r²SCAN + harmonic transition-state theory run on regular O atom near the interface of SiO2 on 4H-SiC(1-100), 1.2 Å into the amorphous SiO2 from interface 2, total charge +1, reaction: H in a bond of the channel → H on the interface's O (remark: one path at one site in one model; the bonds that change differ from those named; only H's modes are counted; no tunnelling; not checked against measurements) finished: kinetic isotope effect on the forward rate, hydrogen over deuterium (at 125 °C) = 2.9, kinetic isotope effect on the forward rate, hydrogen over deuterium (at 400 °C) = 2.0, kinetic isotope effect on the reverse rate, hydrogen over deuterium (at 125 °C) = 3.1, kinetic isotope effect on the reverse rate, hydrogen over deuterium (at 400 °C) = 2.1